DFT results

crystal	symmetry	system	theory	remark	top zone-centre optical mode [1/cm]
CdSn2As2	#166	+4.5% shear strain between [11-20] and [1-100]	DFT-PBEsol	without LO-TO splitting	178
Mg4ZnS2Se3	#44	-	DFT-PBEsol	without LO-TO splitting	363
Cd2Si2PSb3	#5	-	PBEsol0+SOC	without LO-TO splitting	456
Ta3Sb2	#166	on the lattice of Sc3Sb2	DFT-PBEsol	without LO-TO splitting	166
MgZnGeO4	#74	-	PET-OMat-S+D3(BJ) (machine-learned potential)	without LO-TO splitting	686
Ag2Au	#139	-	DFT-PBEsol	without LO-TO splitting	162
HgCd2S2Se	#119	-	DFT-PBEsol	without LO-TO splitting	273
GaAl2PAs2	#119	-	PET-MAD-S 1.6 (machine-learned potential)	without LO-TO splitting	413
In6P4SbAs	#8	+3% biaxial strain in the (010) plane, other dimensions held	SevenNet-0 (machine-learned potential)	without LO-TO splitting	279
Sc6As2PSe3	C2/m	+2.4% uniaxial strain along [100]	PET-OMat-S (machine-learned potential)	without LO-TO splitting	294
YWN3	#161	-	DFT-PBEsol	without LO-TO splitting	973
GeSi6C	#156	+1% biaxial strain in the (0001) plane	DFT-r2SCAN	without LO-TO splitting	641